Crystal & Symmetry & Method & Result \\
\hline
Ca₂AgGa & Amm2, No. 38 & r2SCAN meta-GGA & electron occupation of the 4d subshell per silver atom 9.9; mean energy of the filled silver 4d states measured from the Fermi level -5.11 eV; electron occupation of the 4s subshell per gallium atom 1.7; mean energy of the filled gallium 4s states measured from the Fermi level -5.94 eV; electron occupation of the 4p subshell per gallium atom 3.2; mean energy of the filled gallium 4p states measured from the Fermi level -1.45 eV \\
Ra2MgPoO6 & Fm-3m & r2SCAN meta-GGA & electron occupation of the 6p subshell per polonium atom 1.3; barycentre of the filled part of the Po 6p band referenced to the valence band edge Ev -4.42 eV; electron occupation of the 2p subshell per oxygen atom 5.2; barycentre of the filled part of the O 2p band referenced to the valence band edge Ev -1.53 eV \\
YAuSi & Pmmm, No. 47 & r2SCAN meta-GGA & electron occupation of the 4d subshell per yttrium atom 2.1; mean energy of the filled yttrium 4d states measured from the Fermi level -2.80 eV; electron occupation of the 5d subshell per gold atom 9.5; mean energy of the filled gold 5d states measured from the Fermi level -5.55 eV; electron occupation of the 3p subshell per silicon atom 3.2; mean energy of the filled silicon 3p states measured from the Fermi level -3.38 eV \\
Ba₂RhCuN & P4/mmm, No. 123 & r2SCAN+rVV10 & electron occupation of the 5p subshell per barium atom 6.0; mean energy of the filled barium 5p states measured from the Fermi level -13.61 eV; electron occupation of the 4d subshell per rhodium atom 8.1; mean energy of the filled rhodium 4d states measured from the Fermi level -2.63 eV; electron occupation of the 3d subshell per copper atom 9.9; mean energy of the filled copper 3d states measured from the Fermi level -2.58 eV \\
TiPdAuGa & F4̄3m, No. 216 & r2SCAN meta-GGA & electron occupation of the 4s subshell per gallium atom 1.2; mean energy of the filled gallium 4s states measured from the Fermi level -7.32 eV; electron occupation of the 4p subshell per gallium atom 2.6; mean energy of the filled gallium 4p states measured from the Fermi level -3.70 eV \\
Rb₂K(CO₃)₂ & C2/m, No. 12 & r2SCAN meta-GGA & electron occupation of the 2p subshell per oxygen atom 4.8; mean energy of the filled oxygen 2p states measured from the Fermi level -3.18 eV \\
Ag₂Br₂F & Pnma, No. 62 & r2SCAN meta-GGA & electron occupation of the 4d subshell per silver atom 9.7; mean energy of the filled silver 4d states measured from the Fermi level -2.65 eV; electron occupation of the 4p subshell per bromine atom 5.4; mean energy of the filled bromine 4p states measured from the Fermi level -2.52 eV; electron occupation of the 2p subshell per fluorine atom 5.7; mean energy of the filled fluorine 2p states measured from the Fermi level -3.41 eV \\
C₅H₁₁CoNO₇S & P2₁, No. 4 & r2SCAN+rVV10 & electron occupation of the 2p subshell per nitrogen atom 3.7; barycentre of the filled part of the N 2p band referenced to the valence band edge Ev -6.37 eV; electron occupation of the 1s subshell per hydrogen atom 0.5; barycentre of the filled part of the H 1s band referenced to the valence band edge Ev -7.91 eV; electron occupation of the 3d subshell per cobalt atom 7.2; barycentre of the filled part of the Co 3d band referenced to the valence band edge Ev -1.87 eV \\
RbPrNb₂O₇ & Imma, No. 74 & r2SCAN meta-GGA & electron occupation of the 4p subshell per rubidium atom 6.0; barycentre of the filled part of the Rb 4p band referenced to the valence band edge Ev -8.88 eV; electron occupation of the 5d subshell per praseodymium atom 1.2; barycentre of the filled part of the Pr 5d band referenced to the valence band edge Ev -2.50 eV; electron occupation of the 4d subshell per niobium atom 2.5; barycentre of the filled part of the Nb 4d band referenced to the valence band edge Ev -3.55 eV \\
Sc₁₁Fe₄In₉ & Cmmm, No. 65 & r2SCAN meta-GGA & electron occupation of the 3d subshell per scandium atom 1.9; mean energy of the filled scandium 3d states measured from the Fermi level -1.54 eV; electron occupation of the 3d subshell per iron atom 6.9; mean energy of the filled iron 3d states measured from the Fermi level -1.83 eV; electron occupation of the 5s subshell per indium atom 1.2; mean energy of the filled indium 5s states measured from the Fermi level -5.96 eV \\
La₆SnGe₂ & Immm, No. 71 & r2SCAN meta-GGA & electron occupation of the 5d subshell per lanthanum atom 2.2; mean energy of the filled lanthanum 5d states measured from the Fermi level -1.34 eV; electron occupation of the 4f subshell per lanthanum atom 0.1; mean energy of the filled lanthanum 4f states measured from the Fermi level -1.13 eV; electron occupation of the 5s subshell per tin atom 1.4; mean energy of the filled tin 5s states measured from the Fermi level -7.02 eV \\
MgGeF₆ & R3̄, No. 148 & r2SCAN meta-GGA & electron occupation of the 4s subshell per germanium atom 0.5; barycentre of the filled part of the Ge 4s band referenced to the valence band edge Ev -6.56 eV; electron occupation of the 4p subshell per germanium atom 0.7; barycentre of the filled part of the Ge 4p band referenced to the valence band edge Ev -3.71 eV; electron occupation of the 2p subshell per fluorine atom 5.7; barycentre of the filled part of the F 2p band referenced to the valence band edge Ev -1.49 eV \\